* non-crystalline SiO2 with 4.1 surface OH groups per square nanometer, MoOCl4 adsorbed on a full inhibitor layer of (dimethylamino)trimethylsilane (bound by SiMe3(NMe2) + H* → SiC3H9* + C2H7N; 2.8 per nm²), 1.45 nm² cell: transition-state theory on HSE06-D3(BJ)//r2SCAN+rVV10 (remark: not checked against measurements; one patch of a glass that a learned potential made; the slab has a lower form; with estimated vibrations) log10 of the rate constant of molecular desorption in s⁻¹ (250 °C) 11.8, log10 of the rate constant of molecular desorption in s⁻¹ (400 °C) 12.9